Calculated properties

Calculations on CaZnW₂O₈ (#82) with PET-OMAD-S (machine-learned potential) (remark: doubtful: the cell and its end members may not have kept one structure) yield an enthalpy of mixing ΔH_mix from the I41/a end members CaWO₄ and ZnWO₄ of 31.38 meV/atom.